crystal	space group	system	functional	interatomic distance d_B–Si from the defect B, averaged over 3 adjacent Si atoms [Å]	interatomic distance d_O–Si from the defect O, averaged over 3 adjacent Si atoms [Å]
3C-SiC	F-43m	B on C's site next to O on C's site, 3C polytype, charge +1, Cs symmetry	PBEsol at r2SCAN's lattice	1.896	1.940